First-principles data

## rhombohedral Ca3(PO4)2 (#148), (2-1-13) facet
r2SCAN results
surface energy: 0.83 J/m²

## half-Heusler TaIrSn, (1 1 1) facet
r2SCAN results
remark: may be polar
surface energy: 2.10 J/m²

## InGa4Sb5 (Imm2), (512) surface
r2SCAN results
surface energy: 0.53 J/m²

## tetragonal CuCdBeAlTe4 (#82), (1 1 0) facet
r2SCAN+rVV10 results
surface energy: 0.50 J/m²

## β-MoO3, (0 0 1) facet
r2SCAN results
surface energy: 0.28 J/m²

## hexagonal Ta36SnSi17C18 (#187), (10-11) facet
PBEsol results
surface energy: 2.49 J/m²

## hexagonal YZrRe3Os (#187), (0001) facet
r2SCAN results
surface energy: 2.58 J/m²

## MgAlB4 (P6/mmm), (10-13) surface
r2SCAN+rVV10 results
surface energy: 2.46 J/m²